We ran LDA on Dy-substituted polar orthorhombic Hf₀.₅Zr₀.₅O₂ with Dy on 6.25% of cation sites and 1.56% of the O sites vacant to compensate it (fully relaxed at zero stress, one Hf₁₅Zr₁₅Dy₂O₆₃ special quasirandom structure, uniform switching path that exchanges the polar and spacer layers) (remark: not checked against measurements) and found that its ferroelectric switching barrier is 42.5 meV per formula unit, its energy of the polarization-reversed state with respect to the starting state, for a fixed dopant arrangement is 18.3 meV per formula unit and its ½ΔP on switching, c-axis component is 51.1 μC cm⁻². When wurtzite GaN with Zn on 12.5% of the cation sites and compensating vacancies on 4.17% of the N sites (stress-free, one quasi-random Ga42Zn6N46 cell, lowest unconstrained path found for polarization reversal in 48 formula units) is calculated with r2SCAN (remark: not checked against measurements), the ferroelectric switching barrier is 98.7 meV per formula unit. When polar orthorhombic ZrO₂ (space group Pca2_1) with 6.25% of the cations replaced by La and 6.25% by Nb (zero stress, one Zr₂₈La₂Nb₂O₆₄ SQS supercell, coherent switching, oxygen moving across the cation planes, Pbcm pathway) is calculated with r²SCAN+rVV10 (remark: not checked against measurements), the ferroelectric switching barrier is 115.6 meV per formula unit, the energy of the polarization-reversed state with respect to the starting state, for a fixed dopant arrangement is 1.7 meV per formula unit and the ½ΔP on switching, c-axis component is 67.2 μC cm⁻². We ran r²SCAN+rVV10 on polar orthorhombic (Pca21) HfO2 with Sc on 6.25% of the cation sites and compensating vacancies on 1.56% of the O sites ((001) film at -3% biaxial strain, one quasi-random Hf30Sc2O63 cell, uniform polarization reversal through the tetragonal structure) (remark: not checked against measurements) and found that its ferroelectric switching barrier is 68.1 meV per formula unit, its energy of the polarization-reversed state with respect to the starting state, for a fixed dopant arrangement is 7.0 meV per formula unit and its ½ΔP on switching, c-axis component is 59.0 μC cm⁻². When Ba-substituted polar orthorhombic HfO₂ with Ba on 3.12% of cation sites and 1.56% of the O sites vacant to compensate it (+1% biaxially strained (001) film, disorder represented by a single Hf₃₁BaO₆₃ SQS, concerted polarization flip along the tetragonal pathway) is calculated with r²SCAN+rVV10 (remark: not checked against measurements; the tetragonal structure is no minimum here, so the path may pass by others), the ferroelectric switching barrier is 80.4 meV per formula unit, the energy of the polarization-reversed state with respect to the starting state, for a fixed dopant arrangement is 48.3 meV per formula unit and the ½ΔP on switching, c-axis component is 45.3 μC cm⁻². We ran HSE06 on r²SCAN+rVV10 geometries on polar orthorhombic HfO₂ (space group Pca2₁) ((001) orientation, -1% biaxial strain, uniform P reversal, polar ↔ spacer layer exchange) (remark: not checked against measurements) and found that its ferroelectric switching barrier is 82.4 meV per formula unit. When polar orthorhombic (Pca21) Hf0.5Zr0.5O2 with Co on 6.25% of the cation sites and compensating vacancies on 3.12% of the O sites (stress-free, one quasi-random Hf15Zr15Co2O62 cell, uniform polarization reversal with the polar and spacer layers swapping roles) is calculated with r²SCAN+rVV10 (remark: not checked against measurements), the ferroelectric switching barrier is 47.7 meV per formula unit, the energy of the polarization-reversed state with respect to the starting state, for a fixed dopant arrangement is 34.8 meV per formula unit and the ½ΔP on switching, c-axis component is 45.4 μC cm⁻². When wurtzite Al0.75Sc0.25N with Zn on 18.8% of the cation sites and compensating vacancies on 6.25% of the N sites (stress-free, one quasi-random Al27Sc12Zn9N45 cell, uniform polarization reversal through the layered hexagonal structure) is calculated with r²SCAN+rVV10 (remark: not checked against measurements), the ferroelectric switching barrier is 62.2 meV per formula unit and the energy of the polarization-reversed state with respect to the starting state, for a fixed dopant arrangement is -6.7 meV per formula unit. We ran r2SCAN on the polar Pca2₁ phase of HfO₂ with 6.25 cat.% Si ((111) thin film, in-plane biaxial strain 0%, one Hf₃₀Si₂O₆₄ quasirandom supercell, homogeneous ferroelectric switching along the polar/spacer layer-exchange path) (remark: not checked against measurements; another path to the same state is lower) and found that its ferroelectric switching barrier is 18.8 meV per formula unit. We ran HSE06 on r²SCAN+rVV10 geometries on nitrogen-doped polar orthorhombic HfO₂ (space group Pca2_1), N on 3.12% of anion sites, compensating V_O on 1.56% of O sites (Pbcm-mediated uniform switching, O displaced through the metal planes, Hf₃₂O₆₁N₂ supercell, no external stress) (remark: not checked against measurements) and found that its ferroelectric switching barrier is 206.6 meV per formula unit. When wurtzite-type AlN with magnesium substituted on 25% and hafnium on 25% of the cation sites (zero stress, single Al₂₄Mg₁₂Hf₁₂N₄₈ SQS, homogeneous polarization switching via the nonpolar h-BN-like phase) is calculated with PBEsol (remark: not checked against measurements), the ferroelectric switching barrier is 19.6 meV per formula unit, the energy of the polarization-reversed state with respect to the starting state, for a fixed dopant arrangement is -5.3 meV per formula unit and the ½ΔP on switching, c-axis component is 98.0 μC cm⁻². When wurtzite-type AlN with calcium substituted on 8.33% and silicon on 8.33% of the cation sites (zero stress, single Al₄₀Ca₄Si₄N₄₈ SQS, homogeneous polarization switching via the nonpolar h-BN-like phase) is calculated with HSE06 on r²SCAN+rVV10 geometries (remark: not checked against measurements), the ferroelectric switching barrier is 246.1 meV per formula unit. When Y-substituted polar orthorhombic ZrO₂ with Y on 6.25% of cation sites and 1.56% of the O sites vacant to compensate it (+2% biaxially strained (001) film, disorder represented by a single Zr₃₀Y₂O₆₃ SQS, concerted polarization flip along the tetragonal pathway) is calculated with LDA (remark: not checked against measurements; the tetragonal structure is no minimum here, so the path may pass by others), the ferroelectric switching barrier is 34.6 meV per formula unit, the energy of the polarization-reversed state with respect to the starting state, for a fixed dopant arrangement is 11.5 meV per formula unit and the ½ΔP on switching, c-axis component is 45.4 μC cm⁻². We ran r2SCAN on In-doped wurtzite Ga₀.₇₅Sc₀.₂₅N with In on 16.7% of cation sites (zero stress, single Ga₂₈Sc₁₂In₈N₄₈ SQS, homogeneous polarization switching via the nonpolar h-BN-like phase) (remark: not checked against measurements) and found that its ferroelectric switching barrier is 253.8 meV per formula unit, its energy of the polarization-reversed state with respect to the starting state, for a fixed dopant arrangement is 1.5 meV per formula unit and its ½ΔP on switching, c-axis component is 117.1 μC cm⁻². When polar orthorhombic Hf₀.₅Zr₀.₅O₂ (space group Pca2_1) with 12.5% of the cations replaced by Lu and 12.5% by Nb (fully relaxed, one Hf₁₂Zr₁₂Lu₄Nb₄O₆₄ SQS, lowest unconstrained polarization switching pathway found for 32 f.u.) is calculated with LDA (remark: not checked against measurements), the ferroelectric switching barrier is 35.9 meV per formula unit. We ran r2SCAN on polar orthorhombic (Pca21) ZrO2 with Ce on 12.5% of the cation sites (stress-free, one quasi-random Zr28Ce4O64 cell, uniform polarization reversal with oxygen crossing the cation planes, through Pbcm) (remark: not checked against measurements) and found that its ferroelectric switching barrier is 141.9 meV per formula unit, its energy of the polarization-reversed state with respect to the starting state, for a fixed dopant arrangement is -0.2 meV per formula unit and its ½ΔP on switching, c-axis component is 72.1 μC cm⁻². We ran PBEsol on polar orthorhombic (Pca21) Hf0.5Zr0.5O2 ((111) film at +1% biaxial strain, one quasi-random Hf16Zr16O64 cell, lowest unconstrained path found for polarization reversal in 32 formula units) (remark: not checked against measurements) and found that its ferroelectric switching barrier is 54.7 meV per formula unit. We ran r2SCAN on polar orthorhombic (Pca21) ZrO2 with Gd on 6.25% of the cation sites and compensating vacancies on 1.56% of the O sites ((001) film at +2% biaxial strain, one quasi-random Zr30Gd2O63 cell, uniform polarization reversal with oxygen crossing the cation planes, through Pbcm) (remark: not checked against measurements) and found that its ferroelectric switching barrier is 168.5 meV per formula unit, its energy of the polarization-reversed state with respect to the starting state, for a fixed dopant arrangement is 13.7 meV per formula unit and its ½ΔP on switching, c-axis component is 71.7 μC cm⁻². We ran r²SCAN+rVV10 on Al-substituted polar orthorhombic ZrO₂ with Al on 6.25% of cation sites and 1.56% of the O sites vacant to compensate it ((001)-oriented film at -2% epitaxial strain, biaxial, one Zr₃₀Al₂O₆₃ special quasirandom structure, uniform switching through the Pbcm phase, oxygen ions passing through the cation planes) (remark: not checked against measurements) and found that its ferroelectric switching barrier is 116.4 meV per formula unit, its energy of the polarization-reversed state with respect to the starting state, for a fixed dopant arrangement is 19.8 meV per formula unit and its ½ΔP on switching, c-axis component is 66.4 μC cm⁻². When polar orthorhombic (Pca21) ZrO2 with Mo on 12.5% of the cation sites and compensating vacancies on 6.25% of the cation sites (stress-free, one quasi-random Zr26Mo4O64 cell, uniform polarization reversal with the polar and spacer layers swapping roles) is calculated with r²SCAN+rVV10 (remark: not checked against measurements; the band's highest image may be no saddle), the ferroelectric switching barrier is 43.2 meV per formula unit. When polar orthorhombic Hf₀.₅Zr₀.₅O₂ (space group Pca2_1) with 12.5% of the cations replaced by La and 12.5% by Nb (fully relaxed at zero stress, one Hf₁₂Zr₁₂La₄Nb₄O₆₄ special quasirandom structure, uniform switching path that exchanges the polar and spacer layers) is calculated with HSE06 on r²SCAN+rVV10 geometries (remark: not checked against measurements), the ferroelectric switching barrier is 7.4 meV per formula unit. We ran HSE06 on r²SCAN+rVV10 geometries on wurtzite-type GaN with lithium substituted on 2.08% and zirconium on 4.17% of the cation sites (zero stress, single Ga₄₅Zr₂LiN₄₈ SQS, homogeneous polarization switching via the nonpolar h-BN-like phase) (remark: not checked against measurements) and found that its ferroelectric switching barrier is 411.4 meV per formula unit. When Ca-substituted polar orthorhombic ZrO₂ with Ca on 3.12% of cation sites and 1.56% of the O sites vacant to compensate it ((001) thin film, in-plane biaxial strain 0%, one Zr₃₁CaO₆₃ quasirandom supercell, homogeneous ferroelectric switching along the polar/spacer layer-exchange path) is calculated with r2SCAN (remark: not checked against measurements), the ferroelectric switching barrier is 40.2 meV per formula unit, the energy of the polarization-reversed state with respect to the starting state, for a fixed dopant arrangement is 17.3 meV per formula unit and the ½ΔP on switching, c-axis component is 47.2 μC cm⁻². We ran HSE06 on r²SCAN+rVV10 geometries on Lu-doped wurtzite AlN with Lu on 33.3% of cation sites ((0001) thin film, in-plane biaxial strain -2%, one Al₃₂Lu₁₆N₄₈ quasirandom supercell, homogeneous ferroelectric switching along the path through the planar h-BN-like configuration) (remark: not checked against measurements) and found that its ferroelectric switching barrier is 466.8 meV per formula unit. When polar orthorhombic (Pca21) Hf0.5Zr0.5O2 with Al on 6.25% of the cation sites and compensating vacancies on 1.56% of the O sites ((111) film at -1% biaxial strain, one quasi-random Hf15Zr15Al2O63 cell, uniform polarization reversal through the tetragonal structure) is calculated with PBEsol (remark: not checked against measurements; the tetragonal structure is distorted), the ferroelectric switching barrier is 38.0 meV per formula unit, the energy of the polarization-reversed state with respect to the starting state, for a fixed dopant arrangement is 31.8 meV per formula unit and the ½ΔP on switching, c-axis component is 44.5 μC cm⁻². When ZrO₂:Ce in the polar orthorhombic phase at 12.5% cation substitution, the dopants filling adjacent (100) cation planes in turn (stress-free Zr₂₈Ce₄O₆₄ supercell, uniform polarization switching with interchange of the polar and nonpolar layers) is calculated with r²SCAN+rVV10 (remark: not checked against measurements), the ferroelectric switching barrier is 25.9 meV per formula unit, the energy of the polarization-reversed state with respect to the starting state, for a fixed dopant arrangement is -0.1 meV per formula unit and the ½ΔP on switching, c-axis component is 50.1 μC cm⁻². We ran PBEsol on Bi-substituted polar orthorhombic ZrO₂ with Bi on 12.5% of cation sites and 3.12% of the O sites vacant to compensate it (zero stress, one Zr₂₈Bi₄O₆₂ SQS supercell, coherent switching, oxygen moving across the cation planes, Pbcm pathway) (remark: not checked against measurements) and found that its ferroelectric switching barrier is 145.0 meV per formula unit, its energy of the polarization-reversed state with respect to the starting state, for a fixed dopant arrangement is 24.4 meV per formula unit and its ½ΔP on switching, c-axis component is 70.2 μC cm⁻². When polar orthorhombic (Pca21) HfO2 with Ca on 3.12% of the cation sites and compensating vacancies on 1.56% of the O sites ((001) film at -1% biaxial strain, one quasi-random Hf31CaO63 cell, uniform polarization reversal with oxygen crossing the cation planes, through Pbcm) is calculated with r2SCAN (remark: not checked against measurements), the ferroelectric switching barrier is 173.2 meV per formula unit, the energy of the polarization-reversed state with respect to the starting state, for a fixed dopant arrangement is -0.1 meV per formula unit and the ½ΔP on switching, c-axis component is 66.9 μC cm⁻². When polar Pca2₁ ZrO₂ with cation-site La and anion-site F fractions of 3.12% and 1.56% respectively (fully relaxed at zero stress, one Zr₃₁LaO₆₃F special quasirandom structure, uniform switching path that exchanges the polar and spacer layers) is calculated with LDA (remark: not checked against measurements), the ferroelectric switching barrier is 43.0 meV per formula unit, the energy of the polarization-reversed state with respect to the starting state, for a fixed dopant arrangement is 16.0 meV per formula unit and the ½ΔP on switching, c-axis component is 54.1 μC cm⁻². When wurtzite-type GaN with zinc substituted on 33.3% and niobium on 16.7% of the cation sites (zero stress, single Ga₂₄Zn₁₆Nb₈N₄₈ SQS, homogeneous polarization switching via the nonpolar h-BN-like phase) is calculated with r2SCAN (remark: not checked against measurements), the ferroelectric switching barrier is 221.3 meV per formula unit, the energy of the polarization-reversed state with respect to the starting state, for a fixed dopant arrangement is -5.9 meV per formula unit and the ½ΔP on switching, c-axis component is 121.1 μC cm⁻². We ran LDA on polar orthorhombic HfO₂ (space group Pca2_1) with 12.5% of the cations replaced by Lu and 12.5% by Ta (zero stress, one Hf₂₄Lu₄Ta₄O₆₄ SQS supercell, coherent switching, oxygen moving across the cation planes, Pbcm pathway) (remark: not checked against measurements) and found that its ferroelectric switching barrier is 157.5 meV per formula unit, its energy of the polarization-reversed state with respect to the starting state, for a fixed dopant arrangement is -0.1 meV per formula unit and its ½ΔP on switching, c-axis component is 67.1 μC cm⁻². We ran HSE06 on r²SCAN+rVV10 geometries on B-doped wurtzite Al₀.₇₅Sc₀.₂₅N with B on 8.33% of cation sites ((0001) thin film, in-plane biaxial strain -3%, one Al₃₂Sc₁₂B₄N₄₈ quasirandom supercell, homogeneous ferroelectric switching along the path through the planar h-BN-like configuration) (remark: not checked against measurements) and found that its ferroelectric switching barrier is 339.9 meV per formula unit.